* ZrWAg (P4/nmm, no. 129): SG4 formation energy 0.0 eV per atom
* ZrPtPdMg (F-43m, no. 216): DFT (r2SCAN) formation energy -0.9 eV per atom
* SrLuAuS3 (Cmcm, no. 63): MS1 (remark: doubtful: it includes the strain energy of another functional's geometry) formation energy -1.6 eV per atom
* Ga2Al3P3As2 (Imm2, no. 44): DFT-LDA (remark: doubtful: it includes the strain energy of another functional's geometry) formation energy -0.5 eV per atom
* BaRuN (P4_2/mmc, no. 131): DFT (r2SCAN) formation energy -0.3 eV per atom
* KAuC2 (P4/mmm, no. 123): TM formation energy 0.3 eV per atom
* Hf2TiAlC4 (Pmmm, no. 47): AM05 formation energy -0.5 eV per atom
* HfNb2N (P4/nmm, no. 129): hybrid DFT (HSE06) formation energy -0.9 eV per atom
* Ta2WMoP4 (Pmm2, no. 25): DFT (PBEsol) formation energy -0.8 eV per atom
* nickel monosilicide (NiSi) (P4/nmm, no. 129): DFT (r2SCAN) formation energy -0.4 eV per atom; vs lab value: NiSi (Pnma): formation enthalpy = -20.5 kcal/mol, or -0.444 eV/atom (298 K, listed as formation energy)
* Au3TaSSe3 (R3m): rSCAN (remark: doubtful: it includes the strain energy of another functional's geometry) formation energy -0.4 eV per atom
* Ga7NAs6 (R3m, no. 160): SOGGA (remark: doubtful: it includes the strain energy of another functional's geometry) formation energy -0.2 eV per atom